Simulation summary

Compound & Symmetry & Method & Calculated bandgap [eV] \\
\hline
SrPbCdO2Br2 & Cm & r2SCAN & 3.26 \\
Ba$_{3}$GaO$_{4}$F & I4/mcm, No. 140 & HSE06 & 5.67 \\